Crystal & Symmetry & Theory & Density of electronic states g(E) within roughly 0.2 eV on either side of the Fermi level [states/eV per atom] \\
\hline
NbTi$_3$Si$_4$ & No. 47 & GGA-PBE & 0.614 \\